- TaCs2Cl6(3 3 1) (No. 225), terminated by 2 Cl over CsCl, from the bulk band edges: r2SCAN+rVV10 electron affinity 3.9 eV
- AlIn2As3 (No. 119), V_As, site 2c at 0 0.5 0.25: r2SCAN+rVV10 with HSE06 band edges (remark: further charges may be stable) E(1−/1+) - E_VBM 0.57 eV, E_CBM - E(1−/1+) 0.55 eV
- monoclinic ZrO2 (P21/c), C on O's site next to La on Zr's site: DFT-r2SCAN (remark: the host may rearrange around C_O–La_Zr(+5); C_O–La_Zr(+5) may not be converged; C_O(+6) may not be converged) pair binding energy (energy released on pairing) for (C_O–La_Zr)^5+ formed from C_O^6+ + La_Zr^1- 1.73 eV
- Fe5Al8 (I-43m), dilute Se solute: DFT-r2SCAN (remark: it replaces Al) enthalpy of solution at saturation 3.16 eV, ΔV on adding the solute 7.2 Å³ per solute atom
- anatase TiO2, V_O^0, O-rich: DFT-r2SCAN formation energy without structural relaxation 5.68 eV, variation of the total magnetic moment 0.0 μB
- ordered MgSe0.5S0.5 (No. 166), Li_Mg: DFT-HSE06 (remark: further charges may be stable) acceptor ionization energy (1−/0) 0.04 eV, E_CBM - E(1−/0) 2.85 eV
- Al2Pd2La(1 0 0) (No. 129), terminated by Al2Pd2La over Al2Pd2La: DFT-r2SCAN Δz of surface La (positive away from the slab center) -0.19 Å
- Al8SbAs7 (F-43m), Si on Al's site, site 16e at 0.13 0.13 0.13: r2SCAN with HSE06 band edges E(0/1+) - E_VBM 1.62 eV, donor ionization energy (0/1+) 0.03 eV
- PbAgEr(10-10) (No. 189), terminated by Ag over PbAgEr: DFT-r2SCAN E_vac − E_F 4.3 eV
- MgZnSn2As4 (I-4), (101) surface, ending in half a plane of As over Zn, As and Sn, from the bulk band edges: DFT-HSE06 electron affinity 4.0 eV
- C8H10FeO4 (No. 2): r2SCAN+rVV10 calculated E_g (monolayer) 0.67 eV, calculated minimum direct band gap of the monolayer 0.67 eV
- Fe4CaSr3O12(1 0 0) (No. 38), terminated by O over Fe2O3: DFT-r2SCAN E_vac − E_F 6.0 eV
- chalcopyrite InCuTe2: r2SCAN+rVV10 distance to the convex hull 0.0 meV atom⁻¹, atomisation energy per atom 3.28 eV per atom, ρ 6.04 g cm⁻³, heat of formation with spin-orbit effects included -0.326 eV per atom; vs measured: cohesive energy = 2.78 eV per atom (heat of atomization), density = 6.1 g/cm³ (chalcopyrite), formation enthalpy = -107.1 kJ/mol
- MgB12C2 (No. 74), N_C: DFT-HSE06 E(0/1+) - E_VBM 1.73 eV, donor ionization energy (0/1+) 1.21 eV, acceptor ionization energy (1−/0) 2.56 eV, E_CBM - E(1−/0) 0.38 eV
- tetragonal scheelite BiVO4 (I41/a), Si on V's site: r2SCAN with HSE06 band edges (remark: further charges may be stable) E(1−/1+) - E_VBM 0.37 eV, E_CBM - E(1−/1+) 2.91 eV
- HgBeSe2 (Pna21), interstitial Se: r2SCAN with HSE06 band edges E(1+/2+) - E_VBM 0.38 eV, E_CBM - E(1+/2+) 1.54 eV, E(0/1+) - E_VBM 0.55 eV, donor ionization energy (0/1+) 1.37 eV